MgSc$_3$In$_3$HfO$_{12}$ (C2) was studied in HSE06 (remark: doubtful: it includes the strain energy of another functional's geometry), where its ΔE$_{mix}$ vs. C2 MgSc$_6$HfO$_{12}$ and C2 MgIn$_6$HfO$_{12}$ equals 1.128 meV/atom.